Computed values

Calculations on charge-compensated In-doped tetragonal HfO2 (P42/nmc) with In on 6.25% of cation sites and vacancies on 1.56% of O sites (clamped to the polar phase's (001) plane at -2% biaxial strain, in its own lowest orientation, one quasi-random Hf30In2O63 cell) with DFT-PBEsol (remark: the same calculation in r2SCAN+rVV10 missed its lab check; the tetragonal cell is distorted, and is tetragonal only on average) yield a relative energy with respect to the ferroelectric Pca2_1 film of 38.3 meV per formula unit.

Calculations on the (311) surface of C (Fd-3m) (18.2 Å slab, cut between atomic planes 0.80 Å apart, reconstructed in a cell of 4.36 × 5.03 Å at 107°) with DFT-r2SCAN (remark: may be a surface state) yield an energy to raise an electron from the highest filled state to the vacuum level of 6.21 eV.

With RPBE on r2SCAN geometries, we obtain for Hf migration by the vacancy mechanism in RuAl (Pm-3m) (on Al's site, paired with a vacancy of Al) (remark: not checked against measurements; a structure wasn't relaxed in its final electronic state; the vacancy wasn't relaxed in its final electronic state; in the lowest pair an atom of Ru has filled the Al vacancy and left its own site empty) a solute–vacancy binding energy (positive = attractive) of 0.06 eV.

Calculations on phosphorus incorporated on the germanium sublattice neighboring phosphorus incorporated on the silicon sublattice in zinc-blende Si0.5Ge0.5 (an ordered alloy, charge +1, spin 1/2, about C3v symmetry, nucleus: P with 3 Si at 2.30 Å, part of the defect, 2.68 Å from the atom with the most spin) with DD-PBE0 on HSE06 geometries yield a ∫(ρ↑ − ρ↓) dV over the atom's Voronoi cell of 0.267 electrons.

Calculations on the reaction H* + H* → H2(g) (recombinative desorption) at facing atoms of two dimer rows (Ge-H and Sn-H) on Ge(001)-(2×1) with no spectator adsorbates around the reaction site (2.56 nm² cell) with transition-state theory on HSE06-D3(BJ)//r2SCAN+rVV10 (remark: r2SCAN+rVV10 missed its lab check on barriers) yield a log k (base 10, s⁻¹), 300 °C of 0.2, a log k (base 10, s⁻¹), 400 °C of 2.2 and a log k (base 10, s⁻¹), 500 °C of 3.6.

Calculations on a surface Zn atom (bonded to 3 S, and to O of the adsorbate; 2.0 Å below the adsorbate-free surface's top heavy atom) beside reacted O3 (split into 3 × O (on S and Zn)) on bare zinc-blende ZnS(110) (coverage 0.82 per nm²) with r2SCAN ΔSCF on r2SCAN+rVV10 geometries (remark: its lab check passed, but had no case like this; other products may be lower) yield a Zn 2p3/2 chemical shift referenced to the substrate's own Zn 2p3/2 line of 0.08 eV, an initial-state contribution to the Zn 2p3/2 core-level shift relative to the substrate peak of -0.24 eV and a Zn 2p3/2 XPS shift due to final-state effects, measured from the substrate's own peak of 0.32 eV.

With harmonic transition-state theory on r2SCAN+rVV10//rev-vdW-DF2, we obtain for the reaction Rh(cyclo[C(CHCH3)CHCHCHCH])(cod)* → Rh(cod)* + cyclo[C(CHCH3)CHCHCHCH]* on Rh(211) (cod: 1,5-cyclooctadiene) (remark: the same calculation in rev-vdW-DF2 missed its lab check on barriers; a bond is so stretched that an adsorbate may be little more than its pieces; an adsorbate's ring lies on the surface, and has nearly left its metal; the slab's lower magnetic state isn't used) a lg(k_fwd/s⁻¹) at 200 °C of 9.6, a lg(k_fwd/s⁻¹) at 300 °C of 10.1 and a lg(k_fwd/s⁻¹) at 400 °C of 10.4.

With rev-vdW-DF2, we obtain for an ordered monolayer of the thiol C12H23F3S (R-SH → RS* + ½ H2, R = 12,12,12-trifluorododecyl) on bare (111)-oriented platinum surface (5 molecules per nm², 1 per cell) a number of gauche torsions along the tails, Ng of 0 per cell, an average number of bonds to the surface of 3 per molecule and a mean S_ads–Pt_surf bond length of 2.52 Å.

With HSE06 on r2SCAN geometries, we obtain for an In atom (bonded to 6 O at 2.07 to 2.42 Å) in amorphous In-Ga-O with In:Ga = 2:1 (defect-free, quenched sample 5) (remark: such values missed their lab check, which had only other elements; a learned potential made the glass) a C_Q(¹¹⁵In) of 177 MHz.

With r2SCAN on r2SCAN+rVV10 geometries, we obtain for the adsorbed product of the step O-H* + InMe3 → O-InMe2* + CH4 on hydroxylated rutile SnO2(110), with 4.7 terminal OH and 4.7 bridging OH per nm² (coverage 0.78 per nm²) (remark: the product may have lower forms) a ΔVL on adsorption with respect to the adsorbate-free substrate of -0.25 eV.

Calculations on tantalum incorporated on the gallium sublattice in zinc-blende GaP (neutral, 2 unpaired electrons) with HSE06 (partly with r2SCAN force constants) + T-matrix (remark: not checked against measurements; leaves out scattering by the defect's spin or reorientation; from a small supercell, whose images affect the defect strongly) yield a lowest resonant phonon-scattering frequency, sharp or broad, from the scattering phase shifts of 2.3 THz.

With DD-PBE0 on HSE06 geometries, we obtain for copper incorporated on the germanium sublattice in rutile GeO2 (P42/mnm, tetragonal) (charge -2, spin 1/2, about C2h symmetry, nucleus: Ge with 6 O at 1.83 to 1.96 Å, 3.38 Å from the atom with the most spin, mean of 2 alike) (remark: the isotropic part lacks core polarization) an isotropic hyperfine coupling A_iso of the ⁷³Ge nucleus of -2.22 MHz and a ⁷³Ge dipolar hyperfine constant T (A∥ = a_iso + 2T) of -0.19 MHz.